First-principles data

Task: estimate the r2SCAN result for the 18 Zn atoms in amorphous indium gallium zinc oxide with an atomic ratio of In:Ga:Zn = 1:2:1 (pristine structure from quench run 6) (remark: not checked against measurements; a learned potential made the glass).
Answer: standard deviation over atoms of the initial-state Zn 1s shift 0.29 eV, lowest initial-state Zn 1s binding-energy shift (relative to their mean) -0.68 eV and highest initial-state Zn 1s binding-energy shift (relative to their mean) 0.63 eV

Q: What does r2SCAN give for the 60 Zn atoms in amorphous ternary oxide containing gallium and zinc in a mole ratio of 1 to 5 (pristine structure from quench run 7) (remark: not checked against measurements; a learned potential made the glass)?
A: The standard deviation over atoms of the initial-state Zn 1s shift is 0.32 eV, the lowest initial-state Zn 1s binding-energy shift (relative to their mean) is -0.56 eV and the highest initial-state Zn 1s binding-energy shift (relative to their mean) is 1.34 eV.